First-principles data

Ga5 Pd1 (I4/mcm, #140) by DFT-PBEsol -> formation energy -0.27 eV/atom
K2 Nb1 O6 Sb1 (I4/mmm, #139) by DFT-r2SCAN -> formation energy -2.26 eV/atom
Y2ZnO4 (I4/mmm) by DFT-r2SCAN -> formation energy -3.08 eV/atom
Ba3 Ca1 O6 Sr2 (Pmm2, #25) by DFT-r2SCAN -> formation energy -2.85 eV/atom
Ac1 Ga1 O3 (R-3c, #167) by DFT-r2SCAN -> formation energy -2.96 eV/atom
Al1 Mo2 Ti1 (Fm-3m, #225) by DFT-r2SCAN -> formation energy 0.03 eV/atom
θ-CuAl2 by r2SCAN+rVV10 -> formation energy -0.15 eV/atom; vs lab value: formation enthalpy -9.75 kcal/mol (298 K)
Cs2 Lu2 O10 Sn3 (C2/m, #12) by DFT-r2SCAN -> formation energy -2.38 eV/atom